The (11-20) surface of Sr2IrB in P-3m1 was studied in r2SCAN meta-GGA, where its work function equals 3.04 eV.

Within DFT (PBE), the (10-11) surface of Ni3S2 in R32 (no spin) is found to have a work function of 4.63 eV.

Within r2SCAN meta-GGA, the (130) surface of ZrNiH in Cmcm (no spin) is found to have a work function of 3.97 eV.

The (111) surface of LiYPd2 in Fm-3m was studied in r2SCAN meta-GGA, where its work function equals 3.47 eV.

Within DFT (PBE), the (103) surface of TiPS in Immm is found to have a work function of 5.03 eV.

The (100) surface of ReOs in Pmma was studied in DFT (PBE), where its work function equals 4.96 eV.

The (100) surface of CaAu in Pnma was studied in DFT (PBE), where its work function equals 2.48 eV.

Within r2SCAN meta-GGA, the (0001) surface of SnNbS2 in P-6m2 is found to have a work function of 6.17 eV.

Within r2SCAN meta-GGA, the (103) surface of BaMg2Ge2 in I4/mmm is found to have a work function of 3.32 eV.

The (001) surface of BaMgPt in P4/nmm was studied in r²SCAN+rVV10, where its work function equals 2.37 eV.

Within DFT (PBE), the (211) surface of Th3Sn in Pm-3n is found to have a work function of 3.30 eV.

The (0001) surface of CeHfRe4 in P-3m1 was studied in DFT (PBE), where its work function equals 2.55 eV.

Within DFT (PBE), the (010) surface of C49 hafnium disilicide is found to have a work function of 4.22 eV. As measured, HfSi2 (Cmcm) has a work function of 4.51 eV (298 K).

Within DFT (PBE), the (111) surface of YAc3 in Pm-3m is found to have a work function of 3.02 eV.

Within r²SCAN+rVV10, the (100) surface of LiPt2Al in Fm-3m is found to have a work function of 3.63 eV.

The (110) surface of LuYPt2 in Fm-3m was studied in r2SCAN meta-GGA, where its work function equals 3.33 eV.

The (201) surface of SmPtGe in Pnma was studied in r2SCAN meta-GGA, where its work function equals 3.40 eV.

The (100) surface of AcPtSn in P21/c was studied in r²SCAN+rVV10, where its work function equals 3.58 eV.

Within r²SCAN+rVV10, the (110) surface of BaCuN in I4/mmm is found to have a work function of 1.82 eV.

Within r2SCAN meta-GGA, the (100) surface of B1 cerium monosulfide is found to have a work function of 2.20 eV. As measured, CeS (phase not stated) has a work function of 3.66 eV (1500 K, thermionic emission).

Within r2SCAN meta-GGA, the (11-22) surface of ZrBe2 in P6/mmm is found to have a work function of 3.81 eV.

The (001) surface of Ba4La2Bi3 in Fmmm was studied in DFT (PBE), where its work function equals 1.81 eV.

Within DFT (PBE), the (10-11) surface of CePa2 in P6/mmm is found to have a work function of 3.35 eV.

Within r2SCAN meta-GGA, the (101) surface of Mg2Ni5CuB in P4/mmm (no spin) is found to have a work function of 4.76 eV.